Rb$_{6}$HgSe$_{4}$ (space group P6$_{3}$mc) by r²SCAN+rVV10 and r²SCAN -> elastic constant (C11) 36.2 GPa, elastic constant (C12) 16.7 GPa, elastic constant (C13) 15.0 GPa, elastic constant (C33) 20.0 GPa, elastic constant (C44) 9.4 GPa
SrGe$_{6}$N$_{8}$ (space group Imm2) by DFT (r2SCAN) -> elastic constant (C11) 204 GPa, elastic constant (C12) 79.3 GPa, elastic constant (C13) 39.9 GPa, elastic constant (C22) 228 GPa, elastic constant (C23) 64.3 GPa, elastic constant (C33) 280 GPa
VBO$_{4}$ (space group I-4) by DFT (r2SCAN) -> elastic constant (C11) 67.9 GPa, elastic constant (C12) -34.9 GPa, elastic constant (C13) 11.8 GPa, elastic constant (C33) 99.6 GPa, elastic constant (C44) 12.9 GPa, elastic constant (C66) 32.8 GPa
KGe$_{3}$TaO$_{9}$ (space group P-6c2) by DFT (r2SCAN) -> elastic constant (C11) 112 GPa, elastic constant (C12) 21.1 GPa, elastic constant (C13) 55.2 GPa, elastic constant (C33) 178 GPa, elastic constant (C44) 30.8 GPa
orthorhombic zinc germanium nitride (space group Pna2$_{1}$) by DFT (r2SCAN) -> elastic constant (C44) 93.8 GPa, elastic constant (C55) 84.4 GPa, elastic constant (C66) 107 GPa
YWN3 (space group Pmc21) by DFT (r2SCAN) -> elastic constant (C11) 343 GPa, elastic constant (C12) 182 GPa, elastic constant (C13) 130 GPa, elastic constant (C22) 270 GPa, elastic constant (C23) 71.4 GPa, elastic constant (C33) 202 GPa
MnTiVSe2S2 (space group Cm) by r²SCAN and PBEsol+U -> elastic constant (C46) -7.9 GPa
Zn$_{4}$B$_{6}$O$_{12}$Te (space group I-43m) by DFT (r2SCAN) -> elastic constant (C11) 288 GPa, elastic constant (C12) 141 GPa, elastic constant (C44) 98.8 GPa
ammonium beryllium phosphate (space group Pna2$_{1}$) by DFT (r2SCAN) -> elastic constant (C11) 93.8 GPa, elastic constant (C12) 53.1 GPa, elastic constant (C13) 55.1 GPa, elastic constant (C22) 119 GPa, elastic constant (C23) 27.6 GPa, elastic constant (C33) 133 GPa
SrCaMgSi$_{2}$O$_{7}$ (space group P2$_{1}$) by DFT (r2SCAN) -> elastic constant (C11) 149 GPa, elastic constant (C12) 51.5 GPa, elastic constant (C13) 58.2 GPa, elastic constant (C22) 156 GPa, elastic constant (C23) 77.8 GPa, elastic constant (C33) 166 GPa
Sr$_{2}$VO$_{3}$(PO$_{4}$) (space group Cm) by DFT (r2SCAN) -> elastic constant (C46) 26.1 GPa
CdGeAsP (space group Cc) by DFT (r2SCAN) -> elastic constant (C46) -0.3 GPa
CuAu-ordered CuAlSe2 (space group P-4m2) by r²SCAN+rVV10 and r²SCAN -> elastic constant (C11) 118 GPa, elastic constant (C12) 15.7 GPa, elastic constant (C13) 14.8 GPa, elastic constant (C33) 25.4 GPa, elastic constant (C44) 13.5 GPa, elastic constant (C66) 10.9 GPa
NH$_{4}$BAsO$_{4}$F (space group Cc) by r²SCAN+rVV10 and r²SCAN -> elastic constant (C11) 71.6 GPa, elastic constant (C12) 41.4 GPa, elastic constant (C13) 21.8 GPa, elastic constant (C22) 107 GPa, elastic constant (C23) 19.7 GPa, elastic constant (C33) 53.0 GPa
Ga$_{8}$O$_{5}$(BO$_{4}$)(BO$_{3}$)$_{3}$ (space group Cm) by DFT (r2SCAN) -> elastic constant (C44) 75.8 GPa, elastic constant (C55) 75.9 GPa, elastic constant (C66) 77.0 GPa, elastic constant (C15) 0.3 GPa, elastic constant (C25) 4.0 GPa, elastic constant (C35) -0.2 GPa
SrGe3S4 (space group Pm) by DFT (r2SCAN) -> elastic constant (C46) -0.3 GPa
La$_{3}$InO$_{6}$ (space group Cmc2$_{1}$) by DFT (r2SCAN) -> elastic constant (C11) 186 GPa, elastic constant (C12) 74.8 GPa, elastic constant (C13) 84.2 GPa, elastic constant (C22) 188 GPa, elastic constant (C23) 79.2 GPa, elastic constant (C33) 233 GPa
Ba$_{4}$Ga$_{6}$O$_{12}$S (space group I-43m) by DFT (r2SCAN) -> elastic constant (C11) 103 GPa, elastic constant (C12) 66.0 GPa, elastic constant (C44) 33.1 GPa
brownmillerite-type Sr$_{2}$MnGaO$_{5}$ by r²SCAN+U and HSE06 -> elastic constant (C44) 67.4 GPa, elastic constant (C55) 66.6 GPa, elastic constant (C66) 71.2 GPa
Ag$_{2}$CdSiSeS$_{3}$ (space group Cm) by DFT (r2SCAN) -> elastic constant (C44) 21.3 GPa, elastic constant (C55) 17.3 GPa, elastic constant (C66) 10.5 GPa, elastic constant (C15) 0.1 GPa, elastic constant (C25) 1.2 GPa, elastic constant (C35) 1.4 GPa
Na$_{2}$CoGeO$_{4}$ (space group Pc) by r²SCAN+U and HSE06 -> elastic constant (C44) 38.7 GPa, elastic constant (C55) 39.3 GPa, elastic constant (C66) 19.9 GPa, elastic constant (C15) 1.3 GPa, elastic constant (C25) 1.6 GPa, elastic constant (C35) -1.0 GPa
BaAg2SnSe4 (space group I222) by r²SCAN+rVV10 and r²SCAN -> elastic constant (C44) 13.4 GPa, elastic constant (C55) 15.1 GPa, elastic constant (C66) 19.5 GPa
MgS (space group R3m) by DFT (r2SCAN) -> elastic constant (C11) 92.0 GPa, elastic constant (C12) 48.9 GPa, elastic constant (C13) 40.5 GPa, elastic constant (C33) 96.0 GPa, elastic constant (C44) 18.9 GPa, elastic constant (C14) -5.1 GPa
LiSrB3S6 (space group Cc) by DFT (r2SCAN) -> elastic constant (C46) 4.0 GPa
kesterite CZGS by DFT (r2SCAN) -> elastic constant (C11) 114 GPa, elastic constant (C12) 66.5 GPa, elastic constant (C13) 68.3 GPa, elastic constant (C33) 115 GPa, elastic constant (C44) 51.4 GPa, elastic constant (C66) 52.2 GPa
W$_{6}$PCl$_{17}$ (space group C2) by r²SCAN+U+rVV10 and PBEsol+U -> elastic constant (C44) 7.0 GPa, elastic constant (C55) 11.8 GPa, elastic constant (C66) 10.4 GPa, elastic constant (C15) 3.2 GPa, elastic constant (C25) -1.5 GPa, elastic constant (C35) -4.3 GPa
bismuth zinc oxyborate (space group Pba2) by DFT (r2SCAN) -> elastic constant (C11) 174 GPa, elastic constant (C12) 66.0 GPa, elastic constant (C13) 72.8 GPa, elastic constant (C22) 134 GPa, elastic constant (C23) 88.6 GPa, elastic constant (C33) 180 GPa
AgInAl$_{4}$Te$_{8}$ (space group C2) by r²SCAN+rVV10 and r²SCAN -> elastic constant (C46) 0.2 GPa
Y6ZnSi2S14 (space group P3) by DFT (r2SCAN) -> elastic constant (C11) 123 GPa, elastic constant (C12) 45.3 GPa, elastic constant (C13) 58.5 GPa, elastic constant (C33) 78.6 GPa, elastic constant (C44) 44.1 GPa, elastic constant (C14) 2.9 GPa
Sc2HfVO6 (space group R3) by r²SCAN+U and HSE06 -> elastic constant (C11) 303 GPa, elastic constant (C12) 155 GPa, elastic constant (C13) 122 GPa, elastic constant (C33) 252 GPa, elastic constant (C44) 87.0 GPa, elastic constant (C14) 0.9 GPa
AgCuZnSiTe$_{4}$ (space group I-4) by r²SCAN+rVV10 and r²SCAN -> elastic constant (C11) 73.2 GPa, elastic constant (C12) 45.3 GPa, elastic constant (C13) 46.4 GPa, elastic constant (C33) 73.5 GPa, elastic constant (C44) 28.8 GPa, elastic constant (C66) 28.0 GPa
Se (space group C2221) by r²SCAN+rVV10 and r²SCAN -> elastic constant (C11) 40.1 GPa, elastic constant (C12) 2.8 GPa, elastic constant (C13) -0.3 GPa, elastic constant (C22) 18.8 GPa, elastic constant (C23) 17.9 GPa, elastic constant (C33) 25.8 GPa